DFT results

Task: estimate the r²SCAN result for RhLaSr8 (#166).
Answer: calculated energy gap 0.00 eV

Q: What does HSE06 give for Bi2Ba2O2Te3 (#12)?
A: The calculated energy gap is 1.70 eV.

Q: What does r²SCAN give for PdUAs (#12)?
A: The calculated energy gap is 0.00 eV.

Task: estimate the r²SCAN+D4 result for C2H4O2Se2 (#4).
Answer: calculated energy gap 2.91 eV

Q: What does HSE06 give for BeMg2As2 (#156)?
A: The calculated energy gap is 1.65 eV.

Q: What does DD-r²SCANH with spin-orbit coupling give for Ca2Cs2BrCl5 (#97)?
A: The calculated energy gap is 8.21 eV.

Q: What does HSE06 give for Ga2BaH2 (#164)?
A: The calculated energy gap is 0.00 eV.

Task: estimate the r²SCAN result for ZnCr4Sb4Te (#156).
Answer: calculated energy gap 0.00 eV

Task: estimate the HSE06 result for NH6F3 (#44).
Answer: calculated energy gap 9.34 eV

Q: What does HSE06 give for double perovskite YBa2SbO6 (#225)?
A: The calculated energy gap is 5.73 eV.

Task: estimate the r²SCAN+rVV10 result for InGdCs2Se4 (#121).
Answer: calculated energy gap 2.44 eV

Q: What does PBE give for UBeN2 (#122)?
A: The calculated energy gap is 0.00 eV.

Task: estimate the DD-r²SCANH result for ferroelectric NaNO2.
Answer: calculated energy gap 7.90 eV
Experiment gives it an optical gap of 3.14 eV (293 K).

Task: estimate the G0W0 with spin-orbit coupling result for aravaipaite (Pb3AlF9·H2O) (#2).
Answer: calculated energy gap 7.38 eV

Q: What does r²SCAN0 give for ZrNaRbF6 (#216)?
A: The calculated energy gap is 10.69 eV.

Q: What does HSE06 give for NaBiHf2O6 (Pmc21)?
A: The calculated energy gap is 4.90 eV.

Task: estimate the r²SCAN result for ReCr5B3 (#46).
Answer: calculated energy gap 0.00 eV

Task: estimate the r²SCAN result for AcMg3P3 (P63/mmc).
Answer: calculated energy gap 1.15 eV

Q: What does r²SCAN+rVV10 give for Cs2AgCrCl6 (Fm-3m)?
A: The calculated energy gap is 2.04 eV.

Q: What does HSE06 give for TlCs4Br5 (#12)?
A: The calculated energy gap is 4.85 eV.

Q: What does r²SCAN+U give for UCaSr2O6 (#14)?
A: The calculated energy gap is 2.75 eV.

Task: estimate the HSE06 result for CsNaF2 (Cmcm).
Answer: calculated energy gap 7.69 eV

Q: What does r²SCAN+rVV10 give for Mn2TiN (#123)?
A: The calculated energy gap is 0.00 eV.

Task: estimate the HSE06 result for MnF3 (#15).
Answer: calculated energy gap 2.34 eV